DFT results

magnesium rhodium phosphide Mg₃Rh₇P₄ (C2/m) / r²SCAN / compression modulus 175 GPa